Computed values

At the RPBE on rescaled rev-vdW-DF2 geometries level, subsurface interstitial O under the Si-terminated ZrSi2(021) surface (axes c < a < b, the most weakly bound atom of an adsorbed layer of 4.9 O atoms/nm² (3 per cell), with the others left on the surface, most stable site up to 2.58 Å deep) (remark: the same calculation in rev-vdW-DF2 missed its lab check on pure metals) shows a ΔE relative to on-surface O of 1.23 eV.

According to LAK ΔSCF on r2SCAN geometries, a Zr atom (bonded to 6 O at 2.07 to 2.19 Å and 1 F at 2.10 Å; bonded to the added F; 2.9 Å into the orthorhombic Hf0.5Zr0.5O2 from the electrode's outer plane that the polarization points towards) at interstitial F (2.5 Å into the orthorhombic Hf0.5Zr0.5O2 from the electrode's outer plane that the polarization points towards) in a stack of W(001)/o-Hf₀.₅Zr₀.₅O₂/W(001) capacitor with an excess of 6.0 O/nm² (remark: atoms' shifts narrowly missed their lab check; one small model of the interface; the stack has a lower, rebuilt form; includes a wider rearrangement of the stack; a final state screened by an electron from the metal, up to 1 eV under the poorly screened one; the oxide's binding energies are probably too high) has a Zr 3d XPS binding energy difference (solid vs. Fermi level minus gas-phase ZrF₄ vs. vacuum level) of -9.19 eV.

At the PBE0-D3(BJ)//ωB97X-D3(BJ) level, the gas-phase oxidative addition Mo(EtCp)2 + SiH4 → MoH(EtCp)2(SiH3) (remark: the same calculation in ωB97M-V missed its lab check on activation energies; spin-contaminated) shows an enthalpy of the singlet transition state relative to the separated reactants at 298 K of 33.3 kJ/mol.

According to HSE06 on r2SCAN+rVV10 geometries, Mg/Zr co-substituted Al₀.₇₅Sc₀.₂₅N in the layered hexagonal phase, kept flat, with cation-site fractions of 8.33% and 8.33%, respectively (σ = 0, single SQS configuration, Al₂₈Sc₁₂Zr₄Mg₄N₄₈) (remark: not checked against measurements) has a valence band edge relative to the wurtzite VBM, with levels aligned at the anions of 0.79 eV and a LUMO level relative to the wurtzite phase's LUMO, aligned at the anions of -0.17 eV.

At the PBE0-D3(BJ)/SMD//B3LYP-D4 level, the aqueous oxidation of the Si-Ge bond in Si(GeH₃)₃-GeH₃, a cluster model of SiGe, by peracetic acid with HF (concerted oxidation pathway, 3 extra explicit waters, 1 mol L⁻¹ pre-associated etchant) (remark: this method missed its lab check; the change with temperature is unreliable; ωB97M-V's barriers for Ge and SiGe are far above those from measured etch rates) shows a lg(k/s⁻¹) per bond from Eyring theory at 80 °C and c(preassociated etchant) = 1 mol/L of -6.0.

At the r2SCAN ΔSCF on r2SCAN+rVV10 geometries level, a Ti atom (in ClTi; bonded to Cl, and to 3 O of the surface) of the adsorbed product of the step O-H* + (O)2TiCl2* → (O)3TiCl* + HCl (earlier: TiCl4 binds at O-H and loses Cl as HCl, then the grafted group loses Cl as HCl to another O-H) on hydroxylated α-Al₂O₃(0001) slab carrying 15.3 bridging OH groups per square nanometer of surface (coverage 0.73 × 10¹⁴ cm⁻²) (remark: its lab check passed, but had no case like this; its calibration, in a metal, may not carry over; the product may have lower forms; less sure, as electrons probably drifted into a level that the hole pulls down; less sure for a transition metal in a compound) shows a Ti 2p3/2 core ionization energy (relative to the vacuum level of the surface with no adsorbate, calibrated using one experimental peak) of 461.24 eV.

According to r2SCAN+rVV10 on rescaled r2SCAN geometries, one Cl atom captured by the Ti monovacancy in Ti₅Si₃ (space group P6₃/mcm) (lowest-energy Ti site) (remark: not checked against measurements; includes the vacancy's move to another kind of site; a site further from the vacancy may bind it more) has a log₁₀(N_vac/N_host) for a trapped Cl fraction of 0.5 at T = 100 °C of -1.3, a log₁₀(N_vac/N_host) for a trapped Cl fraction of 0.5 at T = 400 °C of -1.4 and a log₁₀(N_vac/N_host) for a trapped Cl fraction of 0.5 at T = 800 °C of -1.4.

At the ωB97X-D3(BJ) level, the reactant complex of the gas-phase ligand exchange Sc(acac)3 + BH3 → ScH(acac)2 + BH2OC(CH3)(CHC(CH3)(O)) (singlet; acac: acetylacetonate) shows a B–O separation for the bond created by the reaction of 3.23 Å and a Mayer bond order of the B–O bond formed in the reaction of 0.02.